InTe (Fm$\bar{3}$m)
functional: r2SCAN+rVV10, for the best-conducting or the mean polarisation
photon energy for an interband contribution of 1 to the imaginary permittivity (light polarized along the best-conducting direction or polarization-averaged): 1.74 eV
lowest plasmon energy (best-conducting or mean polarization): 1.63 eV

sulvanite Cu$_{3}$NbSe$_{4}$ (P$\bar{4}$3m)
functional: r²SCAN
formation energy per atom: -0.61 eV atom⁻¹

In$_{3}$AlSb$_{4}$ (I$\bar{4}$2m)
functional: r2SCAN+rVV10
theoretical density: 5.38 g/cm3
formation energy with respect to competing phases: 1 meV/atom
cohesive energy: 3.07 eV atom⁻¹

BaCaPb (Pnma)
functional: MPB, on r2SCAN+rVV10 with the gap of HSE06
remark: the shortest wavelength that was tried
minimum wavelength for anomalous GVD in a waveguide: 2359 nm

Na2ReBr6 (P21/c), carriers: electrons
functional: HSE
remark: or more, without spin-orbit coupling
HSE06 conduction-band effective mass in the heavy-mass direction: 50 m_e

TlSn$_{2}$Te$_{3}$ (010) (Immm)
functional: r2SCAN+rVV10
work function: 4.66 eV

La2GeSi2 (Cmcm)
functional: r2SCAN+rVV10
remark: the magnetic order is undecided
net magnetization: 0.08 μB/atom

L21 Co$_{2}$FeGa
functional: r2SCAN+DMFT at 600 K with a fixed double counting, paramagnetic, from the conductivity under 0.5 eV
ħω_p (DMFT, σ(ω) integrated from 0 to 0.5 eV): 3.37 eV

Heusler MgPd$_{2}$Sb
functional: r²SCAN
K$_{0}$: 118 GPa

ThNF (R-3m)
functional: r²SCAN
volume per atom: 15.7 A^3/atom

Bi$_{3}$InSe$_{6}$ (R3m), temperature: 900, bands: hse06
functional: Boltzmann transport at a constant relaxation time (r2SCAN's bands fitted to HSE06's, with spin-orbit coupling)
Seebeck coefficient α (no doping, 900 K): -122 μV/K

orthorhombic Ca$_{2}$Si, wavelength: 850, thickness: 1500, diameter: 30, bias: 3, gap: G0W0, bands: hse06
functional: a photodiode's simulation (drift-diffusion, with G0W0's gap, HSE06's carriers and r2SCAN+rVV10's spectrum)
PD bandwidth: 10.14 GHz
photodiode quantum efficiency (QE) at 850 nm: 99 %
η × f$_{3dB}$: 10.08 GHz
saturation current density J$_{sat}$: 1556.3 A/cm²